DFT results

KLiBi2O6 (space group R32), -2% uniaxial strain along [1-100] by HSE06@PBE => theoretical E_gap 0.9 eV